r2SCAN+rVV10 run on freestanding (-111)-oriented monoclinic ZrO2 (P21/c) thin film with a thickness of 5 cation layers, with 2 × (O replaced by NH) on each face per 44 Å² cell (remark: not checked against measurements) finished: tensile surface stress along the 6.76 Å in-plane lattice vector (compression negative) = 2.71 N/m, tension-positive surface stress at right angles to the cell's 6.76 Å side = 2.64 N/m, magnitude of the surface shear stress along the 6.76 Å cell edge = 0.11 N/m